Simulation summary

DFT (PBEsol) predicts that intermetallic AgCu (space group P4/mmm) (remark: doubtful) has a ⟨vF⟩ of 11.65 10⁵ m/s. PET-OMat-S (machine-learned potential) gives V₃Cr₃Ge₂ (vanadium chromium germanide) (space group R32) an elastic stiffness c44 of 106.8 GPa, a VRH Poisson's ratio of 0.276, a polycrystalline P-wave velocity of 6.821 km/s, a polycrystalline transverse sound velocity of 3.797 km/s and a Debye temperature from elastic constants of 539.8 K. DFT (LDA) gives rutile O₂V (↑↑ spin arrangement) a magnetic moment per atom of 0.30 μ_B/atom. DFT (LDA) gives Sn₂PtSe₆ (tin platinum selenide) (space group C2/m) (+2% (001) biaxial strain) a calculated energy band gap of 0.31 eV. MACE-MPA-0 (machine-learned potential) predicts that intermetallic TiMnRu₂ (space group P4/mmm) has a bulk modulus B0 of 236 GPa. MACE-MPA-0 (machine-learned potential) gives BaBiMn₂P (space group I4mm) (remark: not the ground state) an enthalpy of formation of -0.43 eV atom⁻¹. DD-r²SCANH gives H₆Rb₂Si (space group Fm-3m) a calculated Eg^dir of 5.031 eV. GW (G₀W₀@PBE) gives ordered In₂Si₁.₅Ge₀.₅O₇ (space group R-3m) a photon energy at which the absorption coefficient reaches 10 μm⁻¹ of 5.328 eV, a reflectivity at 589 nm of 9.663 %, a n(589 nm) of 1.902, an absorption index k at 589 nm of 0.000, a n(193 nm) of 2.129 and an absorption index k at 193 nm of 0.279.